Calculated properties

Within DFT (r2SCAN), H₂Na₃NpO₆ [Fdd2] is found to have a formation energy per atom of -2.06 eV atom⁻¹.
Within r2SCAN + SOC, mobile holes (h⁺) in MoNiP₈ [P3̄1c] (remark: The undoped crystal's own electrons and holes change the coefficient by 10 μV/K or more up to 10²¹ per cm³ at 300 K, up to 10²¹ at 600 K and up to 10²¹ at 900 K, and the second set's often at heavier doping and lower temperature too. Those values hang on the overlap, and on giving electrons and holes the same relaxation time. r2SCAN can close a real gap. HSE06 gives these bands no gap) is found to have a Seebeck coefficient α for a doping density of 1e+18/cm³ at 900 K of 15 uV/K, a Seebeck coefficient α for a doping density of 1e+19/cm³ at 900 K of 15 uV/K, a Seebeck coefficient α for a doping density of 1e+20/cm³ at 900 K of 20 uV/K and a Seebeck coefficient α for a doping density of 1e+21/cm³ at 900 K of 56 uV/K.
Within HSE06 + SOC, ZnGeSe2 [P3m1] is found to have an undoped Seebeck coefficient at 900 K in the density-of-states scattering model of -550 uV/K.
Within HSE06 + SOC, CsCl-type argentous fluoride is found to have an undoped electrical conductivity over relaxation time at 900 K of 0.010 ×10¹⁸ per Ω m s.